DFT results

Compound  Symmetry  Case  Functional  Maximum distance from C to its first-shell neighbors [Å]  Perpendicular strain ε⊥ along the (001) normal [%]
Ta6NbC7  Immm, orthorhombic  (001) biaxial strain, ε = +0.5%  DFT (r2SCAN)  2.250  -0.279